crystal  functional  remark  result
one Si atom on free-standing graphene with a divacancy rebuilt as three pentagons and three heptagons  transition-state theory on rev-vdW-DF2 on r2SCAN+rVV10 geometries  not checked against measurements; bonds of the sheet break open; rough, by a factor of ten or more; no tunnelling  log10 of the rate of crossing the barrier through the sheet in s⁻¹ (from where it lands, 25 °C) -40.9; log10 of the rate of crossing the barrier through the sheet in s⁻¹ (from where it lands, 400 °C) -11.2
isolated Ar atom on unsupported graphene containing an SW(55-77) defect  transition-state theory on r2SCAN+rVV10  not checked against measurements; bonds of the sheet break open; rough, by a factor of ten or more; no tunnelling  log10 of the rate of crossing the barrier through the sheet in s⁻¹ (per opening, from the gas at 1 bar, 25 °C) -235.4; log10 of the prefactor for crossing the barrier through the sheet in s⁻¹ (per opening, from the gas at 1 bar, 25 °C) 5.0; log10 of the rate of crossing the barrier through the sheet in s⁻¹ (per opening, from the gas at 1 bar, 400 °C) -101.1; log10 of the prefactor for crossing the barrier through the sheet in s⁻¹ (per opening, from the gas at 1 bar, 400 °C) 5.3